r²SCAN+D4 gives (C₂H₄O₂)₂(Cl₂) (#2) a volume of 11.8 Å3/atom.
r²SCAN predicts that Ba2LaFeS5 (Fmmm) has a crystal density of 4.55 g cm⁻³, a formation energy with respect to competing phases of 4 meV atom⁻¹ and a cohesive energy of 5.02 eV atom⁻¹.